InGa5Al2N8 [C222], neutral In interstitial, 32-atom cell, from the pure elements by r2SCAN meta-GGA -> E_f 9.81 eV
ordered Cd₀.₂₅Zn₀.₇₅O [P2₁, no. 4], neutral Cd vacancy (VCd), 32 atoms per supercell, pure elements as reference by SevenNet-0 (machine-learned potential) -> E_f 3.84 eV
ZrAuCu4 [F-43m], neutral Cu-on-Zr antisite, 24-atom cell, from the pure elements by DFT-LDA (remark: doubtful: it includes the strain energy of another functional's geometry) -> E_f 2.84 eV
Ti2Al5 [I4/mmm], neutral Ti vacancy, 35-atom cell, Ti-rich by r2SCAN meta-GGA -> E_f 2.07 eV
Y₈C₄Bi [C2/m, no. 12], neutral Y vacancy (VY) (site 2 of 4), 26 atoms per supercell, pure elements as reference by DFT-LDA (remark: doubtful: it includes the strain energy of another functional's geometry) -> E_f 3.30 eV
Sr₄Sn₂Bi₅ [P1̄, no. 2], neutral Bi vacancy (VBi) (site 3 of 3), 33 atoms per supercell, pure elements as reference by r2SCAN meta-GGA -> E_f 0.47 eV
Ca₃Cu₂Mn₂As₄ [P3̄m1, no. 164], neutral As vacancy (VAs) (4-fold site), 33 atoms per supercell, pure elements as reference by DFT (PBEsol) -> E_f 3.60 eV
MgSc₄Ir₂Cu [R3̄m, no. 166], neutral Sc vacancy (VSc) (next to 1 Cu, 4 Ir, 3 Mg and 6 Sc), 32 atoms per supercell, pure elements as reference by DFT (PBEsol) -> E_f 1.00 eV